DFT results

1. HfTiZr2Se2Te6 (P1, triclinic): MACE-MPA-0 (machine-learned potential) (remark: doubtful: it includes the strain energy of another functional's geometry) mixing energy relative to HfZrSeTe3 and TiZrSeTe3 in the Cm structure 2.101 meV atom⁻¹